* HgZnPI (Pmm2), -1% biaxial strain in the (001) plane: mBJ m_e* 0.24 m_0
* TiSiO4 (Cmmm): PBE m_e* 0.83 m_0
* WMoS3Se (Cm), +0.75% biaxial strain in the (100) plane: GFN1-xTB (tight binding) (remark: doubtful: it relaxed to a cell whose proportions differ from the given one's by over 8%) m_e* 0.77 m_0
* AlB3N4 (Pmm2, orthorhombic): PBE+D3(BJ) m_e* 0.69 m_0
* ThO2 (Fm-3m): r2SCAN m_e* 1.57 m_0
* rock salt CaSe (Fm-3m, cubic): GLLB-SC m_e* 0.41 m_0
* NaLaTi2O6 (P4/mmm, tetragonal): PBEsol (remark: doubtful) m_e* 0.60 m_0
* Mo2STe3 (P3m1, trigonal), under biaxial strain of +1% in the (0001) plane: GLLB-SC (remark: doubtful: the gap is so narrow that the bands may be inverted) m_e* 0.77 m_0
* In2Hf2O7 (C2/m): PBE m_e* 0.47 m_0
* Zn2SSe (P3m1, trigonal), [11-20] axis strained uniaxially by -1.5%: PBEsol m_e* 0.13 m_0
* CdZn3SeTe3 (P3m1, trigonal), external pressure of 3 GPa: r2SCAN+SOC m_e* 0.14 m_0
* Cs2Ge2Cl3I3 (P-4m2, tetragonal): PBE m_e* 0.18 m_0
* NaInO2 (R-3m, rhombohedral), under biaxial strain of +1.6% in the (0001) plane: PBEsol m_e* 0.26 m_0
* SnO2, nanosheet, in-plane uniaxial ε = +1%, ⊥ shortest lattice translation: rSCAN m_e* 0.35 m_0
* PbMg5S3Se3 (Cm, monoclinic): PBEsol m_e* 0.34 m_0
* Ga3AlP4 (P3m1), -1% uniaxial strain along [0001]: PBEsol (remark: doubtful) m_e* 0.17 m_0
* SiWO5 (I4mm, tetragonal): PBE (remark: doubtful) m_e* 1.11 m_0
* Mg2Zn3O5 (R3m, rhombohedral): mBJ m_e* 0.39 m_0
* PbMgS2 (R3m, rhombohedral): PBE m_e* 0.53 m_0
* Lu2Si2O7 (Fd-3m, cubic), [110] axis strained uniaxially by +1%: r2SCAN (remark: doubtful) m_e* 1.81 m_0
* Hf3ZrO8 (Amm2): PBEsol m_e* 0.82 m_0
* TiSiC2 (P3m1, trigonal): PBEsol m_e* 0.89 m_0
* Ga2SeS, nanosheet, uniaxial strain of +2% parallel to the shortest primitive vector, no Poisson relaxation: PW91 m_e* 0.18 m_0
* Pb3Sn2Se2Te3 (I4mm), -3% uniaxial strain along [110]: r2SCAN m_e* 0.17 m_0
* Bi2PbZrO6 (Pmm2, orthorhombic): PBE m_e* 0.66 m_0
* Ga2AlAs3 (P63mc): PBE m_e* 0.04 m_0
* WMoSeTe2S (P3m1, trigonal), (0001) in-plane biaxial strain of +1.5%, no out-of-plane cell relaxation: r2SCAN m_e* 0.81 m_0
* SnSi3CGe3 (Cm, monoclinic): PBE (remark: doubtful: the gap is so narrow that the bands may be inverted) m_e* 0.23 m_0
* Cs2PtI6 (Fm-3m, cubic): PBE m_e* 0.40 m_0
* In3GaS4, nanosheet: PBEsol m_e* 0.24 m_0
* cubic SrZrO3 (Pm-3m): r2SCAN m_e* 0.52 m_0
* GeC (P6_3/mmc, hexagonal): rev-vdW-DF2 m_e* 0.10 m_0